DFT results

antiperovskite BrLi3O by the RPA on the rivals' mixture (on r2SCAN's orbitals) => RPA energy relative to competing phases 34 meV per atom
MoNZr (P4/nmm, tetragonal) by the RPA on the rivals' mixture (on r2SCAN's orbitals) => RPA energy relative to competing phases 42 meV per atom